When Ti5C2N3 (C2/m) is calculated with PBE, the volume is 9.8 Å³/atom. When a 2D sheet of monoclinic ordered W0.25Mo0.75O3 (Cm) (1-layer) is calculated with HSE06@PBE, the calculated direct gap Eg,dir is 3.707 eV. When monoclinic lanthanum manganese iridium germanide (La2Mn3Ir3Ge4) (P2/m) is calculated with PBEsol, the lattice parameter along the a axis is 5.464 Å, the lattice parameter b is 7.674 Å, the c-axis lattice parameter is 5.492 Å and the cell angle beta (conventional cell) is 118.8 deg. When Va_As× (next to 1 Al and 3 Ga) in trigonal ordered Ga0.5Al0.5As (P3m1) (biaxial ε∥ = +2.4% on (0001), 32 atoms/cell) is calculated with LAK (remark: doubtful), the net μ_spin per cell is 0.333 μB and the max. atomic spin moment ms is 0.067 μB.